Within r2SCAN+U, cobalt indium fluoride (CoInF₅) (C2/c) is found to have a bulk modulus of 99 GPa.
Within hybrid DFT (HSE06), manganese rhenium oxide (MnRe₂O₈) (C2/m) is found to have a computed Eg^dir of 3.71 eV and a computed band gap with SOC of 3.70 eV.